Al9InNi6Tb2 (P6/mmm, No. 191)
functional: DFT-r2SCAN
resistivity at 300 K of a square wire 8 nm wide in r2SCAN: 13.0 μΩ cm

HfNb$_5$Mo$_6$ (P$\bar{3}$m1, #164)
functional: DFT-r2SCAN
resistivity at 300 K of a square wire 8 nm wide in r2SCAN: 16.3 μΩ cm